DFT (r2SCAN) gives the cesium neodymium oxide CsNdO$_{2}$ [P6$_{3}$/mmc, no. 194] an average volume of cesium atoms by Bader partitioning of 30.4 Å³, an average volume of neodymium atoms by Bader partitioning of 17.5 Å³ and an average volume of oxygen atoms by Bader partitioning of 16.6 Å³.
DFT (r2SCAN) predicts that the yttrium cobalt telluride Y$_{2}$Co$_{2}$Te [P6$_{3}$/mmc, no. 194] has an average volume of yttrium atoms by Bader partitioning of 16.2 Å³, an average volume of cobalt atoms by Bader partitioning of 20.3 Å³ and an average volume of tellurium atoms by Bader partitioning of 38.9 Å³.
DFT (r2SCAN) predicts that intermetallic Pd$_{3}$Cu$_{4}$Au [P4/mmm, no. 123] has an average volume of palladium atoms by Bader partitioning of 15.7 Å³, an average volume of copper atoms by Bader partitioning of 10.8 Å³ and an average volume of gold atoms by Bader partitioning of 17.8 Å³.
DFT (r2SCAN) predicts that intermetallic Zr$_{10}$AuBi$_{6}$ [P$\bar{3}$1m, no. 162] has an average volume of zirconium atoms by Bader partitioning of 18.0 Å³, an average volume of gold atoms by Bader partitioning of 28.4 Å³ and an average volume of bismuth atoms by Bader partitioning of 31.2 Å³.